Computed values

unsupported 6-cation-layer (001) slab cleaved from ferroelectric o-Hf0.5Zr0.5O2 (Pca21), polar axis c, Hf and Zr in alternate planes, 1×2 cell, with 2 × (OH⁻ added on the positive face and H⁺ added on the negative face), doped with 1 Ge for Hf per 53 Å² cell, dopants in the outermost cation layer at the polarization's positive face; one-shot HSE06 on r2SCAN+rVV10 orbitals and geometries (remark: the same calculation in r2SCAN+rVV10 missed its lab check); segregation energy from the film's middle (negative if favorable): -1.061 eV per Ge
unsupported 6-cation-layer (100) slab cleaved from ferroelectric o-ZrO2 (Pca21), polar axis c, 1×2 cell, bare, doped with 1 Ge for Zr per 51 Å² cell, dopants in the outermost cation layer; PBEsol on r2SCAN+rVV10 geometries (remark: the same calculation in r2SCAN+rVV10 missed its lab check; includes the doped film's leaving its phase with the dopants in the middle); segregation energy from the film's middle (negative if favorable): -0.175 eV per Ge